Calculated properties

Formula, System, Theory, Remark, Result
melt-quenched amorphous InGaZnO4 (quench rate 270 K/ps), "O atom (bonded to 2 Ga and 1 Zn; to 2 Ga and 2 Zn without the defect; 3.55 Å from the defect) at an O vacancy (charge 0; the missing O was bonded to 1 In, 1 Ga and 1 Zn; nearest metals Zn at 1.3 Å, Ga at 2.0 Å, In at 2.4 Å, Ga at 3.2 Å and Ga at 3.5 Å)", DFT-r2SCAN, "such values missed their lab check; a learned potential made the glass; the sign means little, as η is near 1", quadrupole coupling C_Q of ¹⁷O -3.20 MHz; field-gradient asymmetry η 0.95
amorphous form of Ga2O3, "O atom (bonded to 3 Ga; 3.77 Å from the defect) at interstitial H (charge -1; as H on metal; nearest metals Ga at 1.6 Å, Ga at 2.3 Å, Ga at 2.6 Å, Ga at 2.7 Å and Ga at 3.1 Å)", HSE06 on r²SCAN geometries, such values missed their lab check; a learned potential made the glass; usually not the lowest form at this charge; includes a lasting rearrangement of the glass, quadrupole coupling C_Q of ¹⁷O 5.84 MHz
amorphous form of In2O3, "O atom (bonded to 3 In; to 4 In without the defect; 3.31 Å from the defect) at an O vacancy holding one H (charge +1; as H on metal; the missing O was bonded to 4 In; nearest metals In at 2.0 Å, In at 2.5 Å, In at 2.6 Å, In at 3.0 Å and In at 3.7 Å)", DFT-r2SCAN, such values missed their lab check; a learned potential made the glass, quadrupole coupling C_Q of ¹⁷O 3.57 MHz; field-gradient asymmetry η 0.25
amorphous indium gallium zinc oxide with an atomic ratio of In:Ga:Zn = 1:1:2, "O atom (bonded to 2 Ga and 1 Zn at 1.84 to 2.00 Å) (the lower in coupling of 2 such), melt-quench model no. 5, without defects", DFT-r2SCAN, such values missed their lab check; a learned potential made the glass, quadrupole coupling C_Q of ¹⁷O 5.29 MHz; field-gradient asymmetry η 0.38
amorphous indium gallium zinc oxide with an atomic ratio of In:Ga:Zn = 3:1:1, "O atom (bonded to 2 In, 1 Ga and 1 Zn; 2.73 Å from the defect) at an O vacancy (charge +2; the missing O was bonded to 1 In and 2 Ga; nearest metals Ga at 2.0 Å, In at 2.1 Å, Ga at 2.3 Å, Zn at 2.7 Å and In at 3.4 Å)", HSE06 on r²SCAN geometries, such values missed their lab check; a learned potential made the glass, quadrupole coupling C_Q of ¹⁷O -3.78 MHz
amorphous indium gallium zinc oxide with an atomic ratio of In:Ga:Zn = 2:1:1, "O atom (bonded to 2 In, 1 Ga and 1 Zn; to 2 In and 1 Ga without the defect; 3.02 Å from the defect) at interstitial H (charge +1; as a hydroxyl; nearest metals Zn at 2.3 Å, Zn at 2.3 Å, In at 2.6 Å, Ga at 2.8 Å and In at 3.0 Å)", HSE06 on r²SCAN geometries, such values missed their lab check; a learned potential made the glass, quadrupole coupling C_Q of ¹⁷O 3.42 MHz
amorphous indium gallium zinc oxide with an atomic ratio of In:Ga:Zn = 10:1:1, "O atom (bonded to 4 In; to 3 In without the defect; 2.70 Å from the defect) at interstitial H (charge -1; as H on metal; nearest metals In at 1.8 Å, In at 2.7 Å, In at 2.7 Å, In at 3.1 Å and In at 3.1 Å)", HSE06 on r²SCAN geometries, such values missed their lab check; a learned potential made the glass; usually not the lowest form at this charge, quadrupole coupling C_Q of ¹⁷O -3.41 MHz
amorphous indium gallium zinc oxide with an atomic ratio of In:Ga:Zn = 4:2:3, "O atom (bonded to 3 In and 1 Ga at 1.84 to 2.39 Å), melt-quench model no. 1, without defects", DFT-r2SCAN, such values missed their lab check; a learned potential made the glass, quadrupole coupling C_Q of ¹⁷O -2.67 MHz; field-gradient asymmetry η 0.44
non-crystalline In-Zn oxide of metal composition In:Zn = 1:3, "O atom (bonded to 1 In and 3 Zn; 2.96 Å from the defect) at an O vacancy holding one H (charge -1; as H on metal; the missing O was bonded to 1 In and 3 Zn; nearest metals Zn at 1.5 Å, Zn at 1.7 Å, Zn at 1.8 Å, Zn at 2.6 Å and Zn at 2.9 Å)", LAK on r²SCAN geometries, "such values missed their lab check; a learned potential made the glass; metals trap two of the electrons, and in HSE06 such forms are almost never as stable as charge +1; the sign means little, as η is near 1", quadrupole coupling C_Q of ¹⁷O -1.38 MHz
amorphous indium gallium zinc oxide with an atomic ratio of In:Ga:Zn = 3:1:2, "O atom (of a hydroxyl; neighbours Ga at 1.94 Å (which has 5 O), In at 2.26 Å (7 O); H at 0.975 Å; 0.97 Å from the defect) at interstitial H (charge -1; as a hydroxyl; nearest metals Ga at 2.4 Å, In at 2.6 Å, Zn at 2.7 Å, In at 2.7 Å and In at 2.9 Å)", DFT-r2SCAN, "such values missed their lab check; a learned potential made the glass; metals trap two of the electrons, and in HSE06 such forms are almost never as stable as charge +1; includes a lasting rearrangement of the glass", quadrupole coupling C_Q of ¹⁷O -6.52 MHz; field-gradient asymmetry η 0.84
non-crystalline Ga-Zn oxide of metal composition Ga:Zn = 5:1, "O atom (bonded to 3 Ga; 3.99 Å from the defect) at an O vacancy holding one H (charge -1; as H on metal; the missing O was bonded to 3 Ga; nearest metals Ga at 1.5 Å, Ga at 1.7 Å, Ga at 2.1 Å, Ga at 3.2 Å and Ga at 3.4 Å)", LAK on r²SCAN geometries, "such values missed their lab check; a learned potential made the glass; metals trap two of the electrons, and in HSE06 such forms are almost never as stable as charge +1", quadrupole coupling C_Q of ¹⁷O 5.44 MHz
amorphous indium gallium zinc oxide with an atomic ratio of In:Ga:Zn = 5:1:6, "O atom (bonded to 2 In and 2 Zn at 1.88 to 2.20 Å), melt-quench model no. 1, without defects", HSE06 on r²SCAN geometries, "such values missed their lab check; a learned potential made the glass; the sign means little, as η is near 1", quadrupole coupling C_Q of ¹⁷O 2.04 MHz
amorphous indium gallium zinc oxide with an atomic ratio of In:Ga:Zn = 3:2:1, "O atom (bonded to 3 In and 1 Zn; 2.99 Å from the defect) at interstitial H (charge -1; as a hydroxyl; nearest metals Ga at 2.3 Å, Zn at 2.5 Å, Ga at 2.6 Å, In at 2.8 Å and In at 2.8 Å)", HSE06 on r²SCAN geometries, "such values missed their lab check; a learned potential made the glass; metals trap two of the electrons, and in HSE06 such forms are almost never as stable as charge +1; includes a lasting rearrangement of the glass", quadrupole coupling C_Q of ¹⁷O -3.09 MHz
amorphous indium gallium zinc oxide with an atomic ratio of In:Ga:Zn = 2:2:1, "O atom (bonded to 1 In, 1 Ga and 2 Zn at 1.86 to 2.16 Å), melt-quench model no. 8, without defects", DFT-r2SCAN, such values missed their lab check; a learned potential made the glass, quadrupole coupling C_Q of ¹⁷O 2.77 MHz; field-gradient asymmetry η 0.76
amorphous In-Ga-Zn oxide (In:Ga:Zn = 1:1:4), "O atom (bonded to 2 In and 1 Zn at 1.90 to 2.07 Å), defect-free, quenched sample 2", LAK on r²SCAN geometries, such values missed their lab check; a learned potential made the glass, quadrupole coupling C_Q of ¹⁷O 4.16 MHz
amorphous In-Ga-Zn oxide (In:Ga:Zn = 2:3:1), "O atom (bonded to 3 Ga; 2.95 Å from the defect) at interstitial H (charge -1; as H on metal; nearest metals In at 1.8 Å, In at 2.1 Å, Ga at 2.9 Å, In at 3.0 Å and Ga at 3.4 Å)", HSE06 on r²SCAN geometries, such values missed their lab check; a learned potential made the glass; usually not the lowest form at this charge, quadrupole coupling C_Q of ¹⁷O 5.76 MHz